Calculated properties

WCrMnGa (space group F-43m, No. 216) was studied in r²SCAN, where its permittivity at 633 nm (ε1) equals 25 and its permittivity at 633 nm (ε2) equals 24.
Sr2InBiP (space group P21/m, No. 11) was studied in r²SCAN+rVV10, where its permittivity at 633 nm (ε1) equals 7.4 and its permittivity at 633 nm (ε2) equals 9.5.
Within r²SCAN, VRuRh (space group P63/mmc) is found to have a permittivity at 633 nm (ε1) of 4.1 and a permittivity at 633 nm (ε2) of 69.
Ca2La3Ir2 (space group C2/m, No. 12) was studied in r²SCAN, where its permittivity at 633 nm (ε1) equals -3.3 and its permittivity at 633 nm (ε2) equals 12.